Computed values

freestanding Hf$_{0.5}$Zr$_{0.5}$O$_2$ membrane with (101) faces and 8 cation layers, derived from the polar oIII polymorph (Pca2_1), bare slab strained biaxially to -3%, with c as the polar axis and Hf planes alternating with Zr planes by HSE06 on r2SCAN+rVV10 geometries (remark: not checked against measurements; it may have no barrier to the lower form; only metastable; the k-mesh can miss a band edge) → electron affinity (EA) based on the bulk conduction band edge, on the face with positive polarisation charge 0.44 eV, electron affinity from the bulk CBM at the negative polar surface 3.11 eV
Ta$_4$N$_5$ (I4/m, No. 87), Au hopping between interstitial positions by RPBE on r2SCAN geometries (remark: not checked against measurements; a lower, disordered structure isn't counted) → migration energy along [001] 3.70 eV, upper bound on the barrier to 3D long-range migration, E$_m$ 4.17 eV, transition-state solution energy of Au, highest saddle, vs. elemental bulk Au 9.79 eV
reaction Ru(EtCp)(dmpd)* → Ru(CH3C(CH2)CHC(CH2)CH2)(EtCp)* + H* on Ru(10-15) precovered with 5.9 CO per nm², 1.69 nm² cell, dmpd: 2,4-dimethylpentadienyl by rev-vdW-DF2 (remark: this method missed its lab check on clean surfaces' barriers; any barrier to entering the layer is left out) → transition-state energy relative to the gas-phase reactant -2.98 eV
monoclinic (P21/c) ZrO$_2$ with La on 6.25% of cation sites and Cl on 3.12% of anion sites, fully relaxed, single Zr$_{30}$La$_2$O$_{62}$Cl$_2$ SQS by r2SCAN+rVV10 → mean Z* of La 4.35 e, mean Z* of Zr 5.29 e, mean Z* of O -2.66 e, mean Z* of Cl -1.24 e
a-InGaO (In:Ga = 1:2), Ga atom (bonded to 4 O; 2.88 Å from the defect) at an O vacancy holding one H (charge -1; as H on metal; the missing O was bonded to 3 Ga; nearest metals Ga at 1.6 Å, In at 2.2 Å, Ga at 2.3 Å, Ga at 2.9 Å and Ga at 3.4 Å) by HSE06 on r2SCAN geometries (remark: such values missed their lab check; a learned potential made the glass; metals trap two of the electrons, and in HSE06 such forms are almost never as stable as charge +1) → nuclear quadrupole coupling constant C_Q of ⁷¹Ga 15.4 MHz
a-GaZnO (Ga:Zn = 2:1), Ga atom (with a share of the trapped electrons; neighbours O at 1.87, 1.91 and 2.01 Å; nearest metal Ga at 2.43 Å; 1.79 Å from the defect) at an O vacancy (charge 0; the missing O was bonded to 2 Ga and 2 Zn; nearest metals Ga at 1.6 Å, Ga at 1.8 Å, Zn at 2.5 Å, Zn at 2.6 Å and Zn at 2.8 Å) by LAK ΔSCF on r2SCAN geometries (remark: not checked against measurements; a learned potential made the glass) → Ga 2p chemical shift in binding energy, referenced to the average of all Ga sites in the defect-free film -0.16 eV
gaseous Ir(SiH3)(PF3)4 by ωB97X-D3(BJ) → permanent dipole moment 1.01 D
H$_2$O$_2$/r-SnO$_2$(110) (clean), 0.78 intact molecules per nm² by HSE06-D3//r2SCAN+rVV10 (remark: depends on the slab's thickness; at best metastable, as a reacted form is lower in r2SCAN+rVV10) → adsorbate binding energy E$_b$ (more negative = stronger binding) -1.52 eV